* cleavage of the SiCl$_{3}$–NH$_{2}$ bond in gas-phase SiCl$_{3}$(NH$_{2}$): r2SCAN-D4//ωB97X-D3(BJ) (remark: not checked against measurements) bond dissociation energy D_0 4.36 eV
* α-cristobalite SiO2(101) with 4.9 NH2 per nm², etch step (*O)3Si(NH2) + HF(g) + NH3(g) → (*O)2SiF(NH2) + *OH + NH3(g) (HF breaking the Si-O back bond, with NH3 as the proton's relay), 1.63 nm² cell: rev-vdW-DF2//r2SCAN+rVV10 (remark: not checked against measurements; a better way to the gas may need less; the surface is metastable, as it has a lower form) E$_{des}$ of the gaseous product 0.37 eV
* formation of MoOCl$_{4}$ and N$_{2}$ from MoCl$_{4}$ and N$_{2}$O by gas-phase O-atom transfer: ωB97X-D3(BJ) Δ$_{r}$S(298 K, 1 bar) -20.8 J/(mol K), ΣZPE(products) − ΣZPE(reactants) -4.6 kJ mol⁻¹
* clean (0001) surface of ruthenium, (diisopropylamino)silane adsorbed on a full inhibitor layer of aniline (bound by aniline → C6H6N* + ½ H2; 1.9 per nm²), less one molecule per cell,, 1.57 nm² cell, gas at 10 Pa: transition-state theory on optB88-vdW//r2SCAN+rVV10 (remark: not checked against measurements; with estimated vibrations) common logarithm of the fraction of sites occupied by the intact molecule at equilibrium at 250 °C, disregarding reactions 0.0
* beta-gallium oxide (space group C2/m), complex formed by C replacing O and C replacing O (CO–CO), charge +2, at a 3-fold site of O, C1 symmetry, atom: the other of the defect's two C, with 1 C and 1 Ga as neighbours: DFT (r2SCAN) Einstein wavenumber ν̃_E in the stiffest direction with the remaining atoms held fixed 1396 1/cm, Einstein wavenumber along the intermediate principal axis (all other atoms fixed) 409 1/cm, Einstein wavenumber along the softest principal axis (all other atoms fixed) 347 1/cm
* formation of cyclo[CH$_{2}$CH$_{2}$CH$_{2}$CH$_{2}$CH]* and H* from cyclo[CH$_{2}$CH$_{2}$CH$_{2}$CH$_{2}$CH$_{2}$]* on the TiN(100) facet with N/Ti termination: RPBE//rev-vdW-DF2 (remark: not checked against measurements) energy of reaction with all species adsorbed separately 1.29 eV
* the gas-phase reaction AlI3 → AlI2 + I: a collision-limit estimate on CCSD(T)//PBE0-D3(BJ) with Lindemann falloff (remark: not checked against measurements) lg(k$_{upper}$ / s⁻¹) at 300 °C, 100 Pa of N$_{2}$ -16.1
* Ge(001)-(2×1):H surface, apart from the reacting sites, reaction H2S(g) → SH* + H* (dissociative adsorption) at the two atoms of one dimer (bare Ge and bare Ge), 2.56 nm² cell: r2SCAN+rVV10 transition-state interatomic distance of the S–Ge bond made in the reaction 2.45 Å, transition-state interatomic distance of the H–Ge bond made in the reaction 1.97 Å, TS bond length of the S–H bond that is cleaved 1.59 Å, lower bound on the imaginary vibrational wavenumber of the transition state 654 1/cm
* the reaction Al(CH3CH(CH2)CH3)2* → Al(CH3CH(CH2)CH3)* + CH3CH(CH2)CH3* on Al-terminated γ-TiAl(110): harmonic transition-state theory on RPBE//rev-vdW-DF2 (remark: no saddle, as the path falls straight to the products) log10 k$_{f}$(200 °C) in s⁻¹ 13.0, log10 k$_{f}$(300 °C) in s⁻¹ 13.0, log10 k$_{f}$(400 °C) in s⁻¹ 12.9, base-10 logarithm of the per-site reverse rate constant in s⁻¹ at 300 °C and unit coverages 9.0
* 4H-SiC(000-1), with one H on each top C atom, band of the bend of CH bonded to three Si (mixed with the antisymmetric Si-C stretch of CH bonded to three Si; 11 modes per cell), 1.0 nm² cell: rev-vdW-DF2 intensity-weighted band centre (harmonic) 867 1/cm
* ferroelectric orthorhombic (Pca2_1) Hf$_{0.75}$Zr$_{0.25}$O$_{2}$ with 1.56% uncompensated oxygen vacancies (per O site), stress-free, one quasi-random Hf24Zr8O63 cell, single domain, axis 1 the long one and 3 along the polarization as counted from fluorite: r2SCAN+rVV10 (remark: not checked against measurements) piezoelectric charge coefficient (d33) -2.9 pm/V, piezoelectric charge coefficient (d31) -2.2 pm/V, piezoelectric charge coefficient (d32) -2.0 pm/V, piezoelectric charge coefficient (d15) -2.3 pm/V, piezoelectric charge coefficient (d24) 6.9 pm/V, piezoelectric strain coefficient d33,f of a laterally clamped film, along c -4.25 pm/V
* CaTiO$_{3}$ (perovskite, 8 f.u.) with Mg-for-Ti substitution (×1) and O vacancy (×1), lowest arrangement found, stress-free, space group P1, pseudocubic axes a ≤ b ≤ c: DFT (PBEsol) (remark: the same calculation in r2SCAN+rVV10 missed its lab check; the cell is polar, so this may be a frozen ferroelectric's response) soft-mode frequency (E ∥ a) 88 1/cm, soft-mode frequency ω$_{s}$ in the b direction 83 1/cm, frequency of the soft mode polarized along c 52 1/cm, fraction of the a-axis ionic permittivity due to the soft mode 0.12, soft-mode fraction of the ionic dielectric constant along b 0.43, soft-mode share of the c-axis lattice permittivity 0.38